First-principles data

Formula; System; Functional; Remark; Result
amorphous SiO2 bearing 4.1 silicon-bound CH3 groups per square nanometer; "O atom (in C3H6O2; bonded to C, and to Si of the surface) of reacted EtCOOH (turned into C4H9O2 (with CH3 from the slab, on Si)), at a coverage of 0.69/nm²"; r²SCAN ΔSCF on r²SCAN+rVV10 geometries; "its lab check passed, but had no case like this; one small patch, and a learned potential made the glass; other products may be lower"; "O 1s binding energy (referenced to the vacuum level of the adsorbate-free surface, calibrated to one measured line) 537.01 eV; XPS chemical shift of O 1s from the substrate component -0.32 eV; O 1s BE shift from the substrate line (initial-state part only) -0.29 eV; O 1s XPS shift due to final-state effects, measured from the substrate's own peak -0.03 eV"
fluorinated monoclinic HfO2(-111), with 18.3 F per nm²; "O atom (bonded to H and C, and to Hf of the surface; donating an H bond to F) of intact adsorbed iPrOH, coverage 0.76 per nm²"; r²SCAN ΔSCF on r²SCAN+rVV10 geometries; "its lab check passed, but had no case like this; the surface is metastable, as it has a lower form; a bond of the surface opens"; "O 1s binding energy (referenced to the vacuum level of the adsorbate-free surface, calibrated to one measured line) 539.55 eV; XPS chemical shift of O 1s from the substrate component 1.71 eV; O 1s BE shift from the substrate line (initial-state part only) 0.53 eV; O 1s XPS shift due to final-state effects, measured from the substrate's own peak 1.18 eV"
amorphous Al2O3 surface with OH at an areal density of 7.2 nm⁻²; "surface O atom (bonded to H and 2 Al; accepting an H bond from O, donating an H bond to Cl, donating an H bond to O; 2.5 Å below the adsorbate-free surface's top heavy atom) beside reacted ClF3 (split into ClFO (with O from the slab, with no bond to the surface) and 2 × F (on Al)), at a coverage of 0.90/nm²"; PBEsol ΔSCF on r²SCAN+rVV10 geometries; "its lab check passed, but had no case like this; one small patch, and a learned potential made the glass; the surface is metastable, as it has a lower form; other products may be lower"; "O 1s binding energy (referenced to the vacuum level of the adsorbate-free surface, calibrated to one measured line) 538.15 eV; XPS chemical shift of O 1s from the substrate component 2.11 eV"